First-principles data

r²SCAN on HSE06 geometries gives Ge on Si's site next to interstitial F in α-quartz SiO2 [P3221] (charge 0, spin 1/2, about C1 symmetry, nucleus: Si with 4 O at 1.60 to 1.63 Å, 2.93 Å from the atom with the most spin) (remark: HSE06, which gave the structure, may spread the hole too far; the isotropic part lacks core polarization) an A_iso(²⁹Si) of 1.12 MHz and a b(²⁹Si) (A∥ = a + 2b) of -0.64 MHz.
PBEsol ΔSCF on r²SCAN geometries gives an O atom (bonded to 3 Ta at 1.98 to 2.18 Å; 4.8 Å into the amorphous Ta2O5 from the electrode's outer plane) in a stack of TiN(001)/amorphous Ta2O5/TiN(001) with an excess of 5.2 O atoms nm⁻² (remark: atoms' shifts narrowly missed their lab check; one small model of the interface; the oxide's binding energies are probably too high) an O 1s XPS peak position in binding energy (E_F = 0, calibrated to one measured peak) of 530.65 eV.
PBE0-D3(BJ) on r²SCAN+rVV10 geometries gives the reaction Si-O + HF → Si-F + H-O of one molecule with one Si-O bond in organosilicate glass (SiCOH) with one methyl group to each Si (modelled as Si22C22O33H66) (at one 1.63 Å bond picked for a low product, with the attacked Si bonded to 3 O and 1 C, and the leaving O to 2 Si at an angle of 135° to the bond) (remark: not checked against measurements; the glass is a bond-switching model) an energy of the molecular precursor state relative to the gas-phase molecule plus the empty glass of -0.13 eV.
optB88-vdW//rev-vdW-DF2 predicts that the elementary step CH3C(CH2)(CH3)NH2* + O* → CH3C(CH)(CH3)NH2* + OH* on Ru(0001) (remark: not checked against measurements) has a reaction energy relative to isolated adsorbed species, without coadsorbate interactions of 0.44 eV.
r2SCAN gives the N interstitial at the (111) twin boundary of MnP-type NiSi (segregant areal density 2.63 nm^-2) a nearest-neighbor N-Si distance (shortest) of 1.81 Å, a nearest-neighbor N-Ni distance (shortest) of 2.02 Å, a QTAIM (Bader) atomic charge of the N solute of -1.96 e and an expansion normal to the boundary relative to the clean boundary of 0.06 Å.
r²SCAN+rVV10//rev-vdW-DF2 predicts that the reaction Mo(NH2)F* → MoF* + NH2* on Mo/N-terminated β-Mo2N(001) (remark: the same calculation in rev-vdW-DF2 missed its lab check) has an E_TS − E_IS, with the adsorbed reactant as initial state of 1.06 eV.
r2SCAN predicts that Y interstitial in hydrogenated amorphous silicon nitride (a-SiN:H, 20 at.% H) (total charge +3, E_F halfway between the band edges, sample mean over cells with the metal at each cell's lowest-energy site) (remark: not checked against measurements; the glass is a bond-switching model) has a formation energy in the Y-rich limit (bulk Y reference) of 0.06 eV and a solution energy with a gas-phase Y atom as reference of -4.05 eV.
r2SCAN gives substitutional La on the W site in amorphous W2N (site-averaged) (remark: a learned potential made the glass) an electrons lost by La according to Bader charge analysis of 0.93 e, a Bader region volume of the La atom of 17.8 Å³, a La magnetic moment of 0.0 μ_B and a d_NN of La of 2.50 Å.